PBE predicts that Ca4Cd2In2Te (I4/mmm) has a ΔE_f of -0.58 eV atom⁻¹.
r2SCAN gives TlPd₃O₄ (Fm3̄m, cubic) a static ε_r of 28.4.
r2SCAN predicts that Y₂In (P6₃/mmc, hexagonal) has a theoretical density of 5.70 g/cm^3, a signed distance to the hull of all other phases (positive above) of -2 meV per atom, an atomisation energy per atom of 4.04 eV atom⁻¹ and an electronic density of states at the Fermi level N(E_F) of 0.82 per eV per atom.
r2SCANh gives Li₂CaHfS₄ (C2, monoclinic) a calculated minimum direct energy gap of 3.00 eV and a theoretical density of 3.85 g/cm^3.
r2SCAN gives Ag₂CuPSe₄ (Pmn2₁, orthorhombic) an atomic volume of 22.9 Å³/atom.
r2SCAN gives Na2Be(CO3)2 (C2) a ΔE_f of -1.97 eV atom⁻¹.
HSE06 gives MgB2N2 (R-3m) a calculated minimum direct energy gap of 5.58 eV.
r2SCAN predicts that potassium acid carbonate (P1, triclinic) has a K_0 of 24 GPa.